Q: What does ωB97M-V//r2SCAN+rVV10 give for CH₄ on fluorinated anatase TiO₂(101) (5.2 terminal and 5.2 bridging F per nm²) (coverage 0.86 per nm², intact) (remark: not checked against measurements)?
A: The E_ads (negative for stable adsorption) is -0.13 eV.

Q: What does harmonic transition-state theory on optB88-vdW//rev-vdW-DF2 give for SiI₃CH₂CHCH₂* → CH₂CHCH₂* + SiI₃* on Si-terminated NiSi₂(111) (remark: the same calculation in rev-vdW-DF2 missed its lab check on barriers; only an estimate, as no saddle converged)?
A: The log10 k_fwd (s⁻¹) at 200 °C is 3.5, the log10 k_fwd (s⁻¹) at 300 °C is 5.5, the log10 k_fwd (s⁻¹) at 400 °C is 6.8, the log₁₀(k_−1/s⁻¹), reverse step, per site with θ = 1 for each reacting adsorbate, T = 300 °C is -0.8 and the log10 of the reactive sticking probability at 300 °C is -2.5.

Task: estimate the CCSD(T)//PBE0-D3(BJ) result for the gas-phase reaction WOF2 → WF2 + O (remark: not checked against measurements; spin-orbit coupling is treated only roughly; a ground state's spin is unsure).
Answer: ΔH_r(T = 298 K) 738.1 kJ mol⁻¹

Task: estimate the harmonic transition-state theory on RPBE//rev-vdW-DF2 result for the loss of one H atom from adsorbed CH₃C(CH₂)OH to the Ni/Si-terminated NiSi(111) surface, leaving CH₃C(CH)OH* and H*.
Answer: log10 k_fwd (s⁻¹) at 200 °C 4.9, log10 k_fwd (s⁻¹) at 300 °C 6.6, log10 k_fwd (s⁻¹) at 400 °C 7.9, log₁₀(k_−1/s⁻¹), reverse step, per site with θ = 1 for each reacting adsorbate, T = 300 °C 5.0 and log10 of the reactive sticking probability at 300 °C -6.5

Task: estimate the r2SCAN+rVV10 result for a polar o-phase (Pca21) ZrO₂ (011) film with 8 layers of metal ions and vacuum on both sides (polar axis c, 1×2 cell, with 1 × (O²⁻ added on the positive face and O²⁻ taken off on the negative face) per 76 Å² cell) (remark: not checked against measurements).
Answer: E_surf (mean of both faces) 1.78 J/m², ΔE vs. bulk monoclinic (P21/c) 561.0 meV per cation, relative energy of the parent bulk polymorph, referenced to bulk monoclinic P21/c 34.8 meV per cation and vacuum level difference between the polar faces (positive minus negative) -0.23 eV

Q: What does B2GP-PLYP-D3(BJ)//ωB97X-D3(BJ) give for the gas-phase dissociative ionization e⁻ + Sn(CH2tBu)Cl3 → SnCl3 + CH2tBu⁺ (rearranged) + 2 e⁻ (remark: not checked against measurements)?
A: The thermodynamic threshold energy at 0 K is 9.36 eV.

Task: estimate the LAK on r2SCAN geometries result for an O atom (bonded to 1 In, 2 Ga and 1 Zn; 2.58 Å from the defect) at an O vacancy holding one H (charge -1; as H on metal; the missing O was bonded to 1 In, 1 Ga and 1 Zn; nearest metals In at 1.5 Å, Ga at 1.6 Å, Ga at 2.6 Å, Ga at 3.5 Å and Ga at 3.6 Å) in amorphous InGaZnO₄ (remark: such values missed their lab check; a learned potential made the glass; the structure isn't a minimum in HSE06; metals trap two of the electrons, and in HSE06 such forms are almost never as stable as charge +1).
Answer: C_Q(¹⁷O) 2.57 MHz

Task: estimate the PBE0-D3(BJ)/SMD//B3LYP-D4 with no outer waters result for the aqueous conversion of [Fe(C2H3O2)(OH)(H2O)4]⁺ (octahedral, sextet, ligand bound by 1 carboxyl O) to [Fe(C2H3O2)(OH)(H2O)3]⁺ (octahedral, sextet, ligand bound by 2 carboxyl O) (balanced by liquid water; ligand, in any protonation state: acetate) (remark: not checked against measurements).
Answer: standard Gibbs energy difference (products − reactants) at 25 °C 0.2 kJ mol⁻¹